First-principles data

Within PBEsol on HSE06 geometries, a pair made of substitutional S and substitutional Bi in Si (charge 0, spin 1/2, about Cs symmetry, nucleus: Bi with 3 Si at 2.62 Å, part of the defect, 3.82 Å from the atom with the most spin) (remark: probably depends on the cell's size; rough, as it's sensitive to the k-mesh; the isotropic part lacks core polarization) is found to have a Fermi contact hyperfine coupling of ²⁰⁹Bi of 456 MHz and an anisotropic ²⁰⁹Bi hyperfine constant b (A∥ = a + 2b) of 0.59 MHz.